formula & symmetry & system & method & result & lab value \\
\hline
Sr$_2$CaMoO$_6$ & P2$_1$/c & - & DFT-r2SCAN & energy of formation -2.93 eV/atom & - \\
KLaIn$_2$Pb$_2$ & I4/mmm & - & r2SCAN+rVV10 & volume 29.5 Å³/atom & - \\
Zr$_8$CN$_2$ & C2/m & - & DFT-r2SCAN & elongation of the equilibrium shape 1.04; flatness of the equilibrium shape 1.05; share of the equilibrium shape on its main form of face 21 %; mean surface energy of the equilibrium shape 1.82 J/m²; formation energy of a 5 nm particle -0.621 eV per atom; sphericity of the equilibrium shape 0.93 & - \\
BaPbTe$_2$ & R$\bar{3}$m & Va$_\text{Te}^{0}$ center, Te-rich growth conditions & r2SCAN+rVV10 & defect formation energy 3.34 eV & - \\
θ-TaN & P$\bar{6}$m2 & - & DFT-r2SCAN & density 15.03 g/cm³; energy above competing phases 22 meV/atom; cohesive energy 7.71 eV/atom; states at Fermi level 0.03 per eV per atom & TaN (hexagonal, P-62m): cohesive energy = 7.8 eV per atom (atomization enthalpy at 298 K, thermochemical cycle); TaN (phase not stated): density = 14.4 g/cm³ \\
Y$_4$AgSi$_3$As$_2$ & R$\bar{3}$m & - & DFT-r2SCAN & calculated band gap 0.00 eV & - \\
Cu2ThTi2O7 & C2/m & elements: metals & DFT-HSE06 & energy of the cheapest swap of two unlike atoms 2.94 eV & - \\
Rb$_2$CdO$_2$ & P$\bar{6}$2m & - & DFT-r2SCAN & density 4.30 g/cm³; energy above competing phases 245 meV/atom; cohesive energy 2.65 eV/atom & - \\